Calculated properties

(001)-oriented polar orthorhombic Hf<sub>0.5</sub>Zr<sub>0.5</sub>O<sub>2</sub> (space group Pca2_1) between short-circuited tantalum-terminated TaN(111) electrodes, 8 cation planes thick, ordered alloy, rock-salt TaN strained to fit the film, abrupt single-domain model, polarization counted from cubic fluorite, with 1/2 O removed and 1/2 N added for each outermost cation at its top interface, polarized away from the top interface, planes counted from the interface that the polarization points away from by r²SCAN+rVV10 (remark: not checked against measurements; an electrode reconstructed) → local density of states at the Fermi energy in cation plane 7 0.0098 per eV per cation, local density of states at the Fermi energy in cation plane 8 0.22 per eV per cation
o-HfO<sub>2</sub> (Pca2<sub>1</sub>, #29), complex formed by the H interstitial and Hf-site Ta, charge -3, spin 1/2, about C1 symmetry, nucleus: Hf with 7 O at 2.04 to 2.27 Å, 3.47 Å from the atom with the most spin by PBEsol on HSE06 geometries (remark: the electron may be partly the host's own) → spin density integrated over the atom's Voronoi cell 0.003 electrons
4H-SiC (P63mc) with Bi on 1.56% of the C sites (7.6×10²⁰ cm⁻³), periodic array of neutral dopants, site beside 4 Si (hexagonal), at the undoped r2SCAN lattice, site symmetry 3m, no spin-orbit coupling by HSE06 on r²SCAN geometries (remark: not checked against measurements; another form is close in energy, and other methods may prefer it; the valence band edge is ill-defined) → theoretical mean energy of the second-lowest Bi p level in the gap (above the valence band edge) 0.46 eV, theoretical bottom of the second-lowest Bi p level in the gap (above the valence band edge) 0.42 eV, theoretical top of the second-lowest Bi p level in the gap (above the valence band edge) 0.53 eV, filling of the second-lowest Bi p level in the gap 100 %, share on Bi of the second-lowest Bi p level in the gap 27 %
ZrSiO<sub>4</sub> (I4<sub>1</sub>/amd, #141), complex formed by O-site N and O-site F, charge -1, spin 1/2, about Cs symmetry, nucleus: Zr with 7 O at 2.15 to 2.32 Å and 1 F at 2.26 Å, with the most spin by HSE (remark: hardly checked against measurements for such a metal; this charge is never the stable one; much of the isotropic part may be the PAW potential's error; the isotropic part is numerically unsure by about 3 MHz; the orbital term is left out, and may be large; the isotropic part lacks core polarization) → smallest-magnitude principal value of the ⁹¹Zr hyperfine tensor 142 MHz, intermediate-magnitude principal value of the ⁹¹Zr hyperfine tensor 143 MHz, zirconium-91 principal hyperfine coupling (largest in magnitude) 226 MHz
SiH<sub>3</sub>SiH<sub>2</sub>SiH<sub>2</sub> on Si-terminated TaSi<sub>2</sub>(10-12) with 15.7 F atoms per nm² preadsorbed, 1.53 nm² cell by rev-vdW-DF2 (remark: the surface itself rearranges; the layer rearranges into a lower form than its reference; the layer has a lower arrangement that the search missed; the search may have missed a lower arrangement of the layer; may include a further rebuilding of the surface) → net Bader charge of the adsorbate 0.30 e, adsorption-induced work function shift Δφ -0.44 eV, highest unscaled harmonic adsorbate frequency ω<sub>max</sub> 2187 cm^-1
NbC (Fm-3m, #225), vacancy-mediated migration of Ge, on Nb's site, paired with a vacancy of Nb by optB86b-vdW on r²SCAN geometries (remark: not checked against measurements; activation energies built on it missed their lab check) → barrier to long-range 3D migration 4.27 eV, energy of the highest solute–vacancy exchange transition state above the lowest-energy solute–vacancy pair 1.30 eV
Si-N bond scission by aqueous HF in Si(NH<sub>2</sub>)<sub>3</sub>-NH<sub>2</sub> (a model cluster for Si3N4), no further explicit waters, etchant at 1 mol/L, associative path by LC-ωPBE-D3(BJ)/SMD//B3LYP-D4 (remark: this method missed its lab check) → Gibbs free energy of association of the separated reactants into the reactant complex at 25 °C -26.2 kJ mol⁻¹, G<sub>rel</sub> of the Si–F bond-forming, H-transfer transition state TS1 (25 °C, zero at separated reactants) 10.9 kJ mol⁻¹, relative Gibbs energy of the intermediate adduct (25 °C, separated reactants taken as zero) -65.2 kJ mol⁻¹, free energy of the second transition state (Si–N bond breaking) relative to the isolated reactants at 25 °C -48.2 kJ mol⁻¹, relative free energy of the product complex (PC) at 25 °C, with the sum of the isolated reactants set to zero -72.9 kJ mol⁻¹
splitting of surface-bound AlH<sub>2</sub>(N(CH<sub>3</sub>)<sub>3</sub>) into surface-bound AlH<sub>2</sub> and N(CH<sub>3</sub>)<sub>3</sub> fragments on the Al-terminated (10-11) face of Ni<sub>2</sub>Al<sub>3</sub> by optB88-vdW//rev-vdW-DF2 (remark: the same calculation in rev-vdW-DF2 missed its lab check; only an estimate, as no saddle converged) → activation energy from the adsorbed reactant 0.66 eV
Rh_6 cluster on α-cristobalite SiO<sub>2</sub>(101) (4.9 NH<sub>2</sub>/nm²), lowest form found, unreacted with the surface by GGA-PBEsol (remark: the same calculation in r2SCAN+rVV10 missed its lab check; may include a change of the surface itself; includes a change of depth between the clusters; rests on an intact structure that is metastable against reacting with the surface; the program warned about an electronic state; the surface is metastable, as it has a lower form) → binding energy relative to separate adsorbed clusters of 4 and 2 atoms (positive if bound) 1.26 eV
gaseous CdF, name: cadmium monofluoride by G0W0@ωB97X-D3(BJ)//ωB97X-D3(BJ) (remark: not checked against measurements) → negative of the energy of occupied level 1 relative to vacuum, counted from the highest, degenerate levels grouped 8.9 eV, negative of the energy of occupied level 2 relative to vacuum, counted from the highest, degenerate levels grouped 12.2 eV, negative of the energy of occupied level 3 relative to vacuum, counted from the highest, degenerate levels grouped 12.2 eV, negative of the energy of occupied level 4 relative to vacuum, counted from the highest, degenerate levels grouped 13.0 eV, negative of the energy of occupied level 5 relative to vacuum, counted from the highest, degenerate levels grouped 18.8 eV, negative of the energy of occupied level 6 relative to vacuum, counted from the highest, degenerate levels grouped 19.0 eV
baddeleyite (ZrO<sub>2</sub>), complex formed by Zr-site Si and Zr-site Si, charge 0, C1 symmetry, local vibrational mode: the 3rd highest of 3 by RPBE at r²SCAN's lattice (remark: its lab check passed, but had no case like this) → harmonic vibrational frequency (72-site supercell, single k-point) 833 cm^-1
C (Fd-3m, #227), Ga on a lattice site, charge +1, spin 1, about C3v symmetry by DD-PBE0 on HSE06 geometries (remark: probably depends on the cell's size) → sum of C atomic spin populations 1.87 electrons, sum of Ga atomic spin populations 0.13 electrons
β-Si<sub>3</sub>N<sub>4</sub>, Si-site Hg, charge -3, spin 1/2, about Cs symmetry, nucleus: Hg with 3 N at 2.21 to 2.42 Å, part of the defect and with the most spin by PBEsol on HSE06 geometries (remark: this charge is never the stable one) → spin density integrated over the atom's Voronoi cell 0.411 electrons
wurtzite AlN (P63mc), interstitial Ru, charge +2, no free-carrier scattering, 1e20 defects/cm³ by PBEsol (partly with r²SCAN force constants) + T-matrix and Boltzmann transport (remark: the same calculation in r2SCAN missed its lab check on dopants that give free carriers; the defect's scattering is probably a little low) → lattice thermal conductivity perpendicular to the c axis at 300 K 108 W/mK, lattice thermal conductivity along the c axis at 300 K 103 W/mK
gaseous PdCl, name: palladium monochloride by binary-encounter-Bethe (BEB) theory on G0W0 levels//ωB97X-D3(BJ) (remark: not checked against measurements) → maximum total electron-impact ionization cross section 10.3 Å², position of the maximum in the electron ionisation cross-section 74 eV
surface reaction of adsorbed Si<sub>3</sub>H<sub>8</sub> with adsorbed I, giving adsorbed SiH<sub>3</sub>SiH<sub>2</sub>SiH<sub>2</sub> and HI, on the mixed Sc/Si-terminated (010) face of ScSi with axes ordered c < a < b by RPBE//rev-vdW-DF2 (remark: not checked against measurements; an adsorbate has partly split) → ΔE<sub>rxn</sub> (species adsorbed separately) 2.13 eV
BaF2 (Fm-3m), fluorite-type structure, in shear on (001) along [110], other stresses relaxed by r²SCAN (remark: past the first instability in r2SCAN) → lowest vibrational frequency of a small supercell strained 24.5% in shear (rigid translations removed, imaginary shown as negative) -0.76 THz
RuAl (Pm-3m), cleavage through a sheet of Al on Ru sites in the (110) plane, 1.99 Al per nm² or 1 per 4 primitive cells of the plane, neutral cell, cut between atomic planes 2.11 Å apart, with Ru and Al outermost on both sides by r²SCAN (remark: r2SCAN probably overstates the clean faces' magnetism) → cohesive stress at a rigid separation of 2.2 Å 5.52 GPa
amorphous InGaZnO<sub>4</sub> with 6.9 OH groups/nm², C atom (in C11H24N3Zr; bonded to 3 H and N; one of 6 alike) of reacted ZrCp(NMe2)3 (turned into C11H24N3Zr (with H from the slab, on Ga and O)), coverage 0.86 per nm² by r²SCAN ΔSCF on r²SCAN+rVV10 geometries (remark: not checked against measurements; one small patch, and a learned potential made the glass; the surface is metastable, as it has a lower form; other products may be lower) → C 1s binding energy shift with respect to C bound to 3 H and one N in gas-phase CpZr(NMe2)3 0.34 eV
additional He atom in a-Ti<sub>42</sub>Si<sub>8</sub>N<sub>50</sub>, in one cell, at the highest saddle of the easiest endless path, with nearby atoms Ti 1.88, Ti 1.96, Ti 2.07 Å away, without zero-point energy by PBEsol on rescaled r²SCAN geometries (remark: not checked against measurements; for H in metallic glasses such barriers are mostly above the measured ones; a learned potential made the glass) → activation energy of permeation per atom, from He gas 2.75 eV, energy barrier to diffusion E<sub>diff</sub> 2.32 eV
solid Ca(C11H21N2)2 (C11H21N2 has SMILES CC(=CC(C)=NC(C)C)[N-]C(C)C), molecular crystal, space group C2/c, 6 formula units per primitive cell by r²SCAN+rVV10//rev-vdW-DF2 (remark: the same calculation in rev-vdW-DF2 missed its lab check on differences between like compounds) → static sublimation energy without vibrational contributions 153.4 kJ mol⁻¹, approximate solid-to-gas enthalpy change at 298 K (static energy change − 2RT) 148.5 kJ mol⁻¹
gallium vacancy near the interface of Si<sub>3</sub>N<sub>4</sub> with the two polar faces of Al<sub>0.25</sub>Ga<sub>0.75</sub>N, 3.2 Å into the Al0.25Ga0.75N from interface 1, the metal face, (0001), of Al0.25Ga0.75N against Si3N4 by HSE (remark: one site in one model; a metastable level; the defect moves or rebonds away from this site; includes a wider rearrangement of the stack; a broken-symmetry spin state; this method missed its lab check) → E(+2/+1) − E<sub>V</sub>, with E<sub>V</sub> of Al<sub>0.25</sub>Ga<sub>0.75</sub>N 0.89 eV
4H-SiC (P6<sub>3</sub>mc, #186), complex formed by a Si-site vacancy and Si-site vanadium, on the hexagonal site of Si and the quasi-cubic site of Si, net spin 1 μB at charge 0 and 2 μB at charge -1 by HISS (remark: the same atoms are lower as another defect; the spin is unsure; may be a broken-symmetry spin state; such barriers missed their lab check, and real ones can be far lower) → E<sub>b</sub>,n (classical, CC diagram, q = 0 before capture) 2.23 eV, Marcus activation energy for electron capture by the defect in charge state 0 1.61 eV, Marcus-theory energy barrier to hole capture, initial charge -1 2.31 eV
zinc-blende GaAs (F-43m, #216), complex formed by a Ga-site vacancy and As-site Te, charge -1, spin 1/2, about Cs symmetry, nucleus: Ga with 4 As at 2.45 to 2.47 Å, 2.45 Å from the atom with the most spin by HSE (remark: sensitive to the k-mesh; the isotropic part lacks core polarization) → A<sub>iso</sub>(⁶⁹Ga) -47.9 MHz, Ga-69 dipolar hyperfine constant A<sub>dip</sub> (A∥ = A<sub>iso</sub> + 2A_dip) 3.00 MHz